Calculated properties

crystal	system	functional	remark	log10 of the backward rate constant in s⁻¹ (300 °C, per site at unit coverages)
reaction of adsorbed Hf(CH3) with adsorbed H to give adsorbed Hf and adsorbed CH4 on the Hf/N-terminated (100) surface of HfN	-	harmonic transition-state theory on optB88-vdW//rev-vdW-DF2	the same calculation in rev-vdW-DF2 missed its lab check on barriers; the saddle is only one stage's, and another may be higher; DFT didn't follow the whole path	10.3
acac* + H2O2* → Hacac* + OOH* on Pt(111)	Hacac: acetylacetone (enol), acac: acetylacetonate	harmonic transition-state theory on r2SCAN+rVV10//rev-vdW-DF2	the same calculation in rev-vdW-DF2 missed its lab check on barriers	13.0